Simulation summary

| crystal | symmetry | case | method | remark | result |
|---|---|---|---|---|---|
| Pca2_1 Hf0.5Zr0.5O2(001) ferroelectric capacitor with RuAl(110) top and bottom electrodes in short circuit | - | 8 cation planes thick, ordered alloy, CsCl-type RuAl strained to fit the film, abrupt single-domain model, polarization counted from cubic fluorite, with 1/2 O removed for each outermost cation at its top interface, polarized away from the top interface | spin-polarized r2SCAN+rVV10 on geometries relaxed without spin | not checked against measurements; includes any change in the interface's reconstruction | energy change from the stoichiometric interface (relative to O2 at 0 K, uncorrected) 3.92 eV per O removed |
| HfO4Zr | Pc | W-Ga pair (W_Hf–Ga_Hf), polar orthorhombic phase, Hf and Zr in alternate (001) planes, charge 0, spin 1/2, about C1 symmetry, nucleus: Zr with 7 O at 2.06 to 2.27 Å, 3.39 Å from the atom with the most spin | hybrid DFT (HSE06) | hardly checked against measurements for such a metal; the isotropic part lacks core polarization | axial ⁹¹Zr hyperfine coupling b (A∥ = a + 2b) -0.76 MHz |
| gaseous FeCpCl(CO) | - | name: carbonylchloro(cyclopentadienyl)iron | binary-encounter-Bethe (BEB) theory on G0W0 levels//ωB97X-D3(BJ) | not checked against measurements; a ground state's spin is unsure | electron-impact ionization rate coefficient (Maxwellian electrons, kT = 2 eV) 6.7e-16 m³/s; electron-impact ionization rate coefficient (Maxwellian electrons, kT = 3 eV) 4.8e-15 m³/s; electron-impact ionization rate coefficient (Maxwellian electrons, kT = 5 eV) 2.8e-14 m³/s; electron-impact ionization rate coefficient (Maxwellian electrons, kT = 10 eV) 1.4e-13 m³/s |
| gaseous SiClI3 | - | name: chlorotriiodosilane | G0W0@ωB97X-D3(BJ)//ωB97X-D3(BJ) | - | binding energy of occupied level 1 (counted from the highest, with levels of like energy grouped) 9.7 eV; binding energy of occupied level 2 (counted from the highest, with levels of like energy grouped) 10.0 eV; binding energy of occupied level 3 (counted from the highest, with levels of like energy grouped) 10.7 eV; binding energy of occupied level 4 (counted from the highest, with levels of like energy grouped) 11.9 eV; binding energy of occupied level 5 (counted from the highest, with levels of like energy grouped) 13.5 eV; binding energy of occupied level 6 (counted from the highest, with levels of like energy grouped) 14.0 eV |
| TiCl4(ads) → TiCl3(ads) + Cl(ads) on Al-terminated Al3Ti(110), CH3-precovered at 7.1 nm⁻² | - | 1.4 nm² surface supercell | harmonic transition-state theory on r2SCAN+rVV10//rev-vdW-DF2 | the same calculation in rev-vdW-DF2 missed its lab check on clean surfaces' barriers; the layer has a lower arrangement that the search missed; the surface itself rearranges; the layer rearranges into a higher form than its reference, and a lower one may exist; the search may have missed a lower arrangement of the layer; the layer is metastable; getting through the layer probably has a higher barrier; only an estimate, as no saddle converged; may be too fast, as any rise to the separated fragments isn't counted | log10 of the forward rate constant in s⁻¹ (200 °C) 9.5; log10 of the forward rate constant in s⁻¹ (300 °C) 9.7; log10 of the forward rate constant in s⁻¹ (400 °C) 9.8; log10 of the reaction probability per collision from the gas (300 °C, if the layer doesn't block it) -3.3 |
| aqueous GaCl2(H2O)-NH2 + HF reaction (Ga–N cleavage, GaN cluster model) | - | plus 3 explicit H2O, etchant conc. 1 M, route beginning with attachment of the incoming group to the metal | ωB97M-V/SMD//B3LYP-D4 | this method missed its lab check; includes the metal's uptake of water; the metal may hold too few waters | electronic energy of the intermediate relative to the separated reactants (with the bond whole and a new group other than water on the metal) -69.9 kJ/mol; electronic energy of the second transition state relative to the separated reactants (Ga-N breaks and H transfer) -8.6 kJ/mol |
| polar orthorhombic (Pca21) ZrO2 with Ca on 6.25% of the cation sites and Nb on 12.5% of the cation sites | - | stress-free, one quasi-random Zr26Nb4Ca2O64 cell | r2SCAN+rVV10 | not checked against measurements | lattice constant a 5.268 Å; lattice constant b 5.052 Å; lattice constant c 5.096 Å |
| Mg3CdTe4 | P-43m | Bi on Cd's site, an ordered alloy | DD-RSH-CAM | a charge may not be stable | highest stable charge 2 e |